| Crystal | Space group | System | Method | Remark | Result |
|---|---|---|---|---|---|
| Hf4CSb4 | I4/mmm, #139 | - | PET-OMat-S (machine-learned potential) | - | single-crystal elastic constant C11 82.14 GPa; single-crystal elastic constant C12 47.12 GPa; single-crystal elastic constant C13 52.04 GPa; single-crystal elastic constant C33 114.8 GPa; single-crystal elastic constant C44 -6.37 GPa |
| InGaSb2 | P3m1 | - | CHGNet 0.3.0 (machine-learned potential) | - | single-crystal elastic constant C11 42.48 GPa; single-crystal elastic constant C12 28.87 GPa; single-crystal elastic constant C13 33.40 GPa; single-crystal elastic constant C33 53.55 GPa; single-crystal elastic constant C44 -2.63 GPa |
| PbSiSb2 | P3m1 | - | PET-MAD-S 1.6 (machine-learned potential) | - | single-crystal elastic constant C11 34.40 GPa; single-crystal elastic constant C12 46.95 GPa; single-crystal elastic constant C13 25.16 GPa; single-crystal elastic constant C33 37.82 GPa; single-crystal elastic constant C44 8.04 GPa |
| ZnPbSe2 | P4mm, #99 | - | MACE-MPA-0 (machine-learned potential) | - | single-crystal elastic constant C11 50.61 GPa; single-crystal elastic constant C12 64.11 GPa; single-crystal elastic constant C13 2.27 GPa; single-crystal elastic constant C33 18.41 GPa; single-crystal elastic constant C44 0.43 GPa |
| lanthanum lutetium oxide | P3m1, #156 | - | SevenNet-l3i5 (machine-learned potential) | - | single-crystal elastic constant C11 191.6 GPa; single-crystal elastic constant C12 141.0 GPa; single-crystal elastic constant C13 75.97 GPa; single-crystal elastic constant C33 140.1 GPa; single-crystal elastic constant C44 56.08 GPa |
| TiGe | F-43m, #216 | - | SevenNet-0 (machine-learned potential) | doubtful: the cell is unstable against strain in DFT | single-crystal elastic constant C11 38.93 GPa; single-crystal elastic constant C12 40.25 GPa; single-crystal elastic constant C44 -11.44 GPa |
| GeTiN2 | R-3m, #166 | - | MACE-MPA-0 (machine-learned potential) | - | single-crystal elastic constant C11 282.2 GPa; single-crystal elastic constant C12 96.38 GPa; single-crystal elastic constant C13 90.73 GPa; single-crystal elastic constant C33 294.6 GPa; single-crystal elastic constant C44 -26.31 GPa |
| Ni2PdSn | Fm-3m | - | MACE-MPA-0 (machine-learned potential) | - | single-crystal elastic constant C11 155.9 GPa; single-crystal elastic constant C12 156.8 GPa; single-crystal elastic constant C44 87.02 GPa |
| Pd2ScHg | Fm-3m, #225 | with the lattice vectors of Pd2AuHg | SevenNet-l3i5 (machine-learned potential) | - | single-crystal elastic constant C11 124.6 GPa; single-crystal elastic constant C12 143.5 GPa; single-crystal elastic constant C44 45.32 GPa |
| baria | P4/nmm, #129 | - | PBE+D3(BJ) | doubtful: the cell is unstable against strain in DFT | single-crystal elastic constant C11 56.57 GPa; single-crystal elastic constant C12 107.2 GPa; single-crystal elastic constant C13 6.02 GPa; single-crystal elastic constant C33 48.41 GPa; single-crystal elastic constant C44 13.11 GPa |
| TiNbC2 | P-6m2, #187 | - | PET-OMat-S (machine-learned potential) | - | single-crystal elastic constant C11 364.9 GPa; single-crystal elastic constant C12 126.4 GPa; single-crystal elastic constant C13 146.9 GPa; single-crystal elastic constant C33 508.7 GPa; single-crystal elastic constant C44 -12.12 GPa |
| β-RuTa | - | - | PBEsol | doubtful: the cell is unstable against strain in DFT | single-crystal elastic constant C11 141.4 GPa; single-crystal elastic constant C12 337.1 GPa; single-crystal elastic constant C44 91.98 GPa |
| Ga2TeS | R-3m, #166 | - | PET-OMat-S (machine-learned potential) | - | single-crystal elastic constant C11 66.46 GPa; single-crystal elastic constant C12 42.12 GPa; single-crystal elastic constant C13 43.44 GPa; single-crystal elastic constant C33 68.86 GPa; single-crystal elastic constant C44 9.90 GPa |
| CuBiAsCl | R3m, #160 | - | MACE-MPA-0+D3(BJ) (machine-learned potential) | - | single-crystal elastic constant C11 39.65 GPa; single-crystal elastic constant C12 22.40 GPa; single-crystal elastic constant C13 7.37 GPa; single-crystal elastic constant C33 28.80 GPa; single-crystal elastic constant C44 -4.53 GPa |
| HfZr2Al | Fm-3m, #225 | - | PET-OMat-S (machine-learned potential) | - | single-crystal elastic constant C11 81.58 GPa; single-crystal elastic constant C12 97.73 GPa; single-crystal elastic constant C44 51.96 GPa |
| SiCO4 | P4/nbm, #125 | - | MACE-MPA-0 (machine-learned potential) | doubtful: the cell is unstable against strain in DFT | single-crystal elastic constant C11 163.7 GPa; single-crystal elastic constant C12 755.7 GPa; single-crystal elastic constant C13 258.1 GPa; single-crystal elastic constant C33 859.0 GPa; single-crystal elastic constant C44 119.1 GPa |
| Au2MnSn | Fm-3m, #225 | - | SevenNet-0 (machine-learned potential) | - | single-crystal elastic constant C11 86.24 GPa; single-crystal elastic constant C12 101.0 GPa; single-crystal elastic constant C44 -3.02 GPa |
| Li2CuP | Fm-3m, #225 | - | PBEsol | doubtful: the cell is unstable against strain in DFT | single-crystal elastic constant C11 34.52 GPa; single-crystal elastic constant C12 80.58 GPa; single-crystal elastic constant C44 80.00 GPa |
| PbHgS2 | P3m1, #156 | - | PET-OMat-S (machine-learned potential) | - | single-crystal elastic constant C11 48.99 GPa; single-crystal elastic constant C12 28.79 GPa; single-crystal elastic constant C13 26.60 GPa; single-crystal elastic constant C33 46.04 GPa; single-crystal elastic constant C44 -7.61 GPa |
| bcc gold | - | - | MACE-MPA-0 (machine-learned potential) | - | single-crystal elastic constant C11 132.6 GPa; single-crystal elastic constant C12 142.6 GPa; single-crystal elastic constant C44 51.93 GPa |
| LiAgCl3 | R3c, #161 | - | PET-MAD-S 1.6 (machine-learned potential) | - | single-crystal elastic constant C11 33.36 GPa; single-crystal elastic constant C12 44.30 GPa; single-crystal elastic constant C13 26.76 GPa; single-crystal elastic constant C33 57.23 GPa; single-crystal elastic constant C44 -6.85 GPa |
| NaCuHgTe2 | P-4m2, #115 | - | PET-OMat-S (machine-learned potential) | - | single-crystal elastic constant C11 51.58 GPa; single-crystal elastic constant C12 19.75 GPa; single-crystal elastic constant C13 25.32 GPa; single-crystal elastic constant C33 50.98 GPa; single-crystal elastic constant C44 -28.54 GPa |
| gallium mononitride | P63/mmc, #194 | - | rev-vdW-DF2 | - | single-crystal elastic constant C11 335.1 GPa; single-crystal elastic constant C12 215.4 GPa; single-crystal elastic constant C13 0.69 GPa; single-crystal elastic constant C33 18.17 GPa; single-crystal elastic constant C44 -2.41 GPa |
| TiPdAgAl | F-43m, #216 | - | PET-MAD-S 1.6 (machine-learned potential) | - | single-crystal elastic constant C11 131.8 GPa; single-crystal elastic constant C12 135.6 GPa; single-crystal elastic constant C44 61.93 GPa |
| cadmium monoxide | P42/mnm, #136 | - | PET-OMat-S (machine-learned potential) | - | single-crystal elastic constant C11 76.14 GPa; single-crystal elastic constant C12 80.04 GPa; single-crystal elastic constant C13 82.45 GPa; single-crystal elastic constant C33 132.8 GPa; single-crystal elastic constant C44 14.48 GPa |
| FeCoNiPb | F-43m, #216 | - | PET-OMat-S (machine-learned potential) | - | single-crystal elastic constant C11 99.39 GPa; single-crystal elastic constant C12 130.5 GPa; single-crystal elastic constant C44 6.41 GPa |
| Li2Pb5 | P4/mbm, #127 | - | PET-OMAD-S (machine-learned potential) | - | single-crystal elastic constant C11 35.21 GPa; single-crystal elastic constant C12 53.60 GPa; single-crystal elastic constant C13 13.68 GPa; single-crystal elastic constant C33 71.73 GPa; single-crystal elastic constant C44 7.35 GPa |
| PbZnSeTe | P3m1, #156 | - | SevenNet-l3i5 (machine-learned potential) | - | single-crystal elastic constant C11 48.06 GPa; single-crystal elastic constant C12 20.93 GPa; single-crystal elastic constant C13 19.21 GPa; single-crystal elastic constant C33 54.35 GPa; single-crystal elastic constant C44 0.00 GPa |
| LuYO3 | P3m1, #156 | with the lattice vectors of LaYO3 | MACE-MPA-0 (machine-learned potential) | - | single-crystal elastic constant C11 118.9 GPa; single-crystal elastic constant C12 61.54 GPa; single-crystal elastic constant C13 27.70 GPa; single-crystal elastic constant C33 78.09 GPa; single-crystal elastic constant C44 -15.69 GPa |
| Ru4SiGe | P-6m2, #187 | - | PET-OMat-S (machine-learned potential) | - | single-crystal elastic constant C11 185.1 GPa; single-crystal elastic constant C12 336.5 GPa; single-crystal elastic constant C13 184.1 GPa; single-crystal elastic constant C33 318.0 GPa; single-crystal elastic constant C44 23.78 GPa |
| Li4CaCdSn2 | R-3m | - | SevenNet-0 (machine-learned potential) | - | single-crystal elastic constant C11 49.45 GPa; single-crystal elastic constant C12 16.44 GPa; single-crystal elastic constant C13 17.12 GPa; single-crystal elastic constant C33 52.57 GPa; single-crystal elastic constant C44 -6.11 GPa |
| body-centered cubic titanium | - | - | PBE | doubtful: the cell is unstable against strain in DFT | single-crystal elastic constant C11 94.44 GPa; single-crystal elastic constant C12 115.9 GPa; single-crystal elastic constant C44 41.26 GPa |